Computed values

uncovered, distorted (100) face of TaN in its cubic phase, C atom (bonded to 3 H and C; one of 4 alike) of intact adsorbed Hf(NEtMe)4, coverage 0.65 per nm² | PBEsol ΔSCF on r2SCAN+rVV10 geometries (remark: not checked against measurements; the thin slab distorts; the surface is metastable, as it has a lower form; the slab is probably too thin, so it may be 0.4 eV off; the hole is probably overscreened in this small cell; a charge-transfer final state, so the main line may lie higher) | core-level C 1s binding-energy shift (relative to C bonded to 3 H and C in gaseous Hf(NEtMe)4, after adding the adsorbate-free surface's work function): -0.24 eV
fluorine-terminated m-ZrO2(-111) with a F surface density of 18.0 nm⁻², reaction Zr* + 4 F* + 3 CH4(g) → Zr vacancy + ZrF(CH3)3(g) + 3 HF(g) at a top Zr atom (originally bonded to 6 F; already out on the surface, 6.4 Å from its lattice site), in a rebuilt form of the surface, 1.33 nm² cell | RPBE//r2SCAN+rVV10 (remark: r2SCAN+rVV10 missed its lab check on which materials etch; the last uptake includes an O atom's return to its site; the surface has many rebuilt forms, and lower ones may exist; the surface is metastable, as it has a lower form) | overall reaction energy, normalised to the number of atoms removed: 8.15 eV